Simulation summary

Mg3VS4 [P63/mmc] by r2SCAN+rVV10 -> ρ$_{calc}$ 3.07 g/cm³, decomposition energy (negative if stable) 20 meV per atom, cohesive energy per atom 4.42 eV atom⁻¹
H4 Pt1 Sr1 [#71] by r2SCAN+rVV10 -> ρ$_{calc}$ 6.58 g/cm³, decomposition energy (negative if stable) 12 meV per atom, cohesive energy per atom 3.51 eV atom⁻¹